DFT results

## tetragonal Fe4CoNi15 [No. 123]
r²SCAN results
lowest ω_opt(Γ) (< 0 if imaginary): 72.63 1/cm

## hexagonal Ir2B3 [No. 194]
GGA-PBEsol results
lowest ω_opt(Γ) (< 0 if imaginary): 75.92 1/cm

## tetragonal AgCa2GaTe4 [No. 121]
SevenNet-0 (machine-learned potential) results
lowest ω_opt(Γ) (< 0 if imaginary): 30.21 1/cm

## rhombohedral K2ScTlBr6 [No. 146]
PET-MAD-S 1.6+D3(BJ) (machine-learned potential) results
lowest ω_opt(Γ) (< 0 if imaginary): 18.49 1/cm